Computed values

Crystal  Symmetry  System  Theory  Remark  Result
polar Pca2₁ phase of ZrO2 with 6.25 cat.% Ti  -  (001)-oriented film at +2% biaxial strain, single Zr30Ti2O64 special quasirandom structure  r2SCAN+rVV10  -  average Bader charge per Ti atom 2.35 e; average Bader charge per Zr atom 2.69 e; average Bader charge per O atom -1.33 e
antipolar orthorhombic (Pbca) Hf0.5Zr0.5O2 with Ti on 6.25% of the cation sites  -  clamped to the polar phase's (111) plane at +2% biaxial strain, in its own lowest orientation, one quasi-random Hf15Zr15Ti2O64 cell  r2SCAN+rVV10  -  average Bader charge per Ti atom 2.35 e; average Bader charge per Hf atom 2.73 e; average Bader charge per Zr atom 2.69 e; average Bader charge per O atom -1.34 e
polar Pca2₁ phase of Hf0.5Zr0.5O2 with 9.38 cat.% Ti  -  zero stress, one Zr15Hf14Ti3O64 special quasirandom structure (SQS)  r2SCAN+rVV10  -  average Bader charge per Ti atom 2.36 e; average Bader charge per Hf atom 2.73 e; average Bader charge per Zr atom 2.69 e; average Bader charge per O atom -1.34 e
m-phase HfO2 (P21/c) with a titanium content of 18.8% of all cations  -  zero stress, one Hf26Ti6O64 special quasirandom structure (SQS)  r2SCAN+rVV10  -  average Bader charge per Ti atom 2.35 e; average Bader charge per Hf atom 2.72 e; average Bader charge per O atom -1.33 e
TiAl  P4/mmm  -  r²SCAN  run without spin, though r2SCAN would give the crystal moments  mean net Bader charge per Ti atom 0.76 e; mean net Bader charge per Al atom -0.76 e
polar orthorhombic (Pca21) ZrO2 with Ti on 12.5% of the cation sites  -  (111) film at -2% biaxial strain, one quasi-random Zr28Ti4O64 cell  r2SCAN+rVV10  -  average Bader charge per Ti atom 2.35 e; average Bader charge per Zr atom 2.68 e; average Bader charge per O atom -1.32 e
antipolar orthorhombic (Pbca) HfO2 with Ti on 6.25% of the cation sites  -  stress-free, one quasi-random Hf30Ti2O64 cell  r2SCAN+rVV10  -  average Bader charge per Ti atom 2.36 e; average Bader charge per Hf atom 2.73 e; average Bader charge per O atom -1.35 e
Ti3SiC2  P63/mmc, hexagonal  -  r²SCAN  -  mean net Bader charge per Ti atom 1.63 e; mean net Bader charge per Si atom -1.05 e; mean net Bader charge per C atom -1.92 e